Simulation summary

crystal & symmetry & system & functional & atomic volume [Å³ per atom] \\
\hline
monoclinic ordered Sn₀.₁₂₅Ge₀.₈₇₅Se & Cm, no. 8 & -1% [100] uniaxial strain & rev-vdW-DF2 & 23.9 \\
trigonal PbSiCl₆ & P312, no. 149 & - & PBEsol+D3 & 27.9 \\
tetragonal ordered Ba₀.₅Sr₀.₅HfO₃ & P4/mmm, no. 123 & - & DFT (PBEsol) & 14.0 \\
InNaS & P4/mmm & - & DFT (PBE) & 27.9 \\
tetragonal Sr₂RuSnO₆ & I4/m, no. 87 & - & DFT (PBEsol) & 12.7 \\
InGa3P4 & R3m & -1.5% biaxial strain in the (0001) plane & GFN1-xTB (tight binding) & 22.7 \\
trigonal CuSnAl₂S₅ & P3m1, no. 156 & - & DFT (LDA) & 17.5 \\
monoclinic SnHgZnTe₃ & Cm, no. 8 & - & DFT (r2SCAN) & 34.9 \\